First-principles data

When three-coordinated O vacancy next to the Sn dopant in the polar phase of HfO2 (Δμ(O) = −1 eV) is calculated with VASP (PBEsol, Makov-Payne), the adiabatic detrapping energy of the first captured electron is 2.67 eV, the first-electron relaxation energy is 1.19 eV, the U_eff is -0.279 eV and the binding energy Eb is 0.162 eV.